Q: What does PBEsol ΔSCF on r2SCAN+rVV10 geometries give for a surface W atom (bonded to 10 W, and to C and Ru of the adsorbate; 0.1 Å above the adsorbate-free surface's top heavy atom) beside intact adsorbed Ru(EtCp)2 on bare W(110) surface (coverage 0.88 per nm²) (remark: its lab check passed, but had no case like this; partly dissociated, with a bond stretched by over 18%)?
A: The W 4f7/2 core-electron binding energy (CEBE) from EF on a scale anchored to one measured line is 31.35 eV and the W 4f7/2 BE shift from the substrate signal is -0.04 eV.

Q: What does HSE06 give for the point defect O_P in GaP (gallium phosphide) (charge 0, spin 1/2, about C3v symmetry, nucleus: Ga with 1 O at 2.00 Å and 3 P at 2.36 to 2.40 Å, 3.74 Å from the atom with the most spin, mean of 3 alike)?
A: The N↑ − N↓ in the atom's Voronoi cell is 0.031 electrons, the Ns↑ − Ns↓ in the atom's PAW sphere is 0.003 electrons and the p-projected spin magnetization within the atom's PAW sphere is 0.014 electrons.

Q: What does RPBE//rev-vdW-DF2 give for SiCl3 adsorbed on Si-terminated IrSi(011) (axes b < a < c) (remark: the same calculation in rev-vdW-DF2 missed its lab check; some starts fell apart, so it may be short-lived)?
A: The formation energy referenced to gas-phase HCl, SiH4 and H2 is -2.68 eV.

Q: What does detailed balance with unit sticking on rev-vdW-DF2 give for Rh(EtCp)(cod) adsorbed on Rh(211) (cod: 1,5-cyclooctadiene) (remark: this method missed its lab check on binding energies; some starts fell apart, so it may be short-lived)?
A: The common logarithm of the desorption rate coefficient k_des in s⁻¹ at 200 °C is -16.5, the common logarithm of the desorption rate coefficient k_des in s⁻¹ at 300 °C is -10.3 and the common logarithm of the desorption rate coefficient k_des in s⁻¹ at 400 °C is -6.0.

Task: estimate the LC-ωPBE-D3(BJ)/SMD//B3LYP-D4 with no outer waters result for the aqueous conversion of [In(C6H15NO3)(H2O)3]³⁺ (capped octahedral, singlet, ligand bound by 3 alcohol OH and 1 amine N, protonated at coordinated alcohol O ×3) to [In(C6H15NO3)(H2O)5]³⁺ (octahedral, singlet, ligand bound by 1 alcohol O, protonated at alcohol O ×2 and amine N) (balanced by liquid water; ligand, in any protonation state: triethanolamine) (remark: not checked against measurements).
Answer: standard Gibbs energy change (ΔG°, 25 °C) 25.0 kJ mol⁻¹

Task: estimate the HISS result for amorphous indium zinc oxide (1:5 In:Zn) with one O replaced by N (at an O site originally bonded to Zn at 1.94 Å, Zn at 1.94 Å, Zn at 2.03 Å, Zn at 2.14 Å) (remark: a learned potential made the glass; not checked against measurements, and a related check on crystals missed; a single hole may be bound too weakly; one site in one model).
Answer: trap depth Ec − Et (0/+1) 1.05 eV, trap depth Ec − Et (-1/0) 0.86 eV, trap level Et − Ev (0/+1) 1.81 eV and trap level Et − Ev (-1/0) 2.00 eV

Task: estimate the ωB97M-V/SMD//B3LYP-D4 result for the aqueous cleavage of the Ge-H bond of Ge(GeH3)F2-H (a cluster model of germanium) by HF2⁻ (3 further explicit waters, etchant at 1 mol/L, associative path) (remark: this method missed its lab check; ωB97M-V's barriers for Ge and SiGe are far above those from measured etch rates).
Answer: gas-phase electronic component of the free-energy barrier at 25 °C 6.0 kJ mol⁻¹, implicit solvation term in ΔG‡ (25 °C) 41.9 kJ mol⁻¹, ZPE contribution to ΔG‡ at 25 °C 3.7 kJ mol⁻¹, ΔH‡_thermal (25 °C, excl. ZPE) -0.9 kJ mol⁻¹ and activation entropy term −TΔS‡ at 25 °C 57.7 kJ mol⁻¹

Q: What does RPBE give for NH2 adsorbed on bare Cu(100) (coverage 0.99 per nm², intact) (remark: the same calculation in r2SCAN+rVV10 missed its lab check)?
A: The E_slab+ads − E_slab − E_ads,free is -2.29 eV.